We ran PBEsol on the band of the up-and-down vibration of H bonded to three Mo (mixed with the in-plane vibration of H bonded to three Mo; one mode per cell) at the reacting site after the step H2O → OH* + H* (H2O dissociates at a bond to H) on Mo(110) with a (2×1) half-layer of O in threefold hollows (supercell cross-section 1.1 nm²) (remark: such values missed their lab check in r2SCAN+rVV10; the product may have lower forms) and found that its harmonic vibrational frequency is 1366 cm^-1. We ran r2SCAN+rVV10 on the band of the torsion of OH bonded to Si (one mode per cell) at the reacting site before the step Zn-O-H* + Hf(NMe2)4 → Zn-O-Hf(NMe2)3* + HNMe2 (earlier: ZnMe2 binds at O-H and loses Me as CH4, then H2O replaces the grafted group's Me with OH, releasing CH4) on low-cristobalite SiO$_{2}$(101) (single-silanol coverage: 4.9 nm⁻²) (supercell cross-section 1.6 nm²) (remark: such values missed their lab check in r2SCAN+rVV10) and found that its harmonic vibrational frequency is 962 cm^-1. When the band of the antisymmetric N-C stretch of CH3 bonded to N (3 modes per cell) at the reacting site after the step Ge-H* + Hf(NMe2)4 → Ge-Hf(NMe2)3* + HNMe2 on hydrogen-terminated germanium (111) with one hydrogen atom on every surface atom (supercell cross-section 1.2 nm²) is calculated with PBEsol (remark: the product may have lower forms), the intensity-weighted mean harmonic frequency is 1171 cm^-1. We ran PBEsol on the band of the Al-O stretch of OH bonded to Al and In (one mode per cell) at the reacting site before the step O-AlCl2* + H2O → O-AlCl(OH)* + HCl (earlier: AlCl3 monomer binds at O-H and loses Cl as HCl) on amorphous InGaZnO$_{4}$ with 6.9 OH/nm² (supercell cross-section 1.2 nm²) (remark: such values missed their lab check in r2SCAN+rVV10; one small patch, and a learned potential made the glass) and found that its harmonic vibrational frequency is 686 cm^-1. We ran rev-vdW-DF2 on the band of the antisymmetric C-H stretch of CH3 bonded to C (6 modes per cell) at the reacting site after the step N-H* + Hf(NEtMe)4 → N-Hf(NEtMe)3* + HNEtMe on (2×1)-reconstructed Si(100) surface with each dimer capped by one NH$_{2}$ and one H and all NH$_{2}$ on the same side of the row (supercell cross-section 1.2 nm²) (remark: the product may have lower forms) and found that its intensity-weighted mean harmonic frequency is 2998 cm^-1. When the band of the rock of NH2 bonded to Si (one mode per cell) at the reacting site before the step N-HfCl3* + N2H4 → N-HfCl2(NHNH2)* + HCl (earlier: HfCl4 binds at N-H and loses Cl as HCl) on (0001)-oriented β-Si$_{3}$N$_{4}$ with 6.0 NH$_{2}$ and 6.0 NH surface species per nm² (supercell cross-section 1.5 nm²) is calculated with r2SCAN+rVV10 (remark: such values missed their lab check in r2SCAN+rVV10; less sure, as it couples to atoms that were held), the harmonic vibrational frequency is 811 cm^-1 and the harmonic wavenumber with deuterium substituted for hydrogen is 687 cm^-1. We ran rev-vdW-DF2 on the band of the symmetric N-C stretch of CH3 bonded to N (the lower in wavenumber of 2 such; one mode per cell) at the reacting site after the step SiMe2(NMe2)2 → SiMe2(NMe2)* + NMe2* on bare monoclinic HfO2(-111) (1.3 nm² cell) (remark: such values missed their lab check in r2SCAN+rVV10; the product may have lower forms) and found that its harmonic vibrational frequency is 914 cm^-1. We ran r2SCAN+rVV10 on the band of the Al-O stretch of OH bonded to two Al (one mode per cell) at the reacting site after the step O-H* + SiCl4 → O-SiCl3* + HCl on OH-terminated α-Al$_{2}$O$_{3}$(0001) with 15.3 bridging OH nm⁻² (supercell cross-section 1.4 nm²) (remark: such values missed their lab check in r2SCAN+rVV10; the product may have lower forms; less sure, as it couples to atoms that were held) and found that its harmonic vibrational frequency is 682 cm^-1.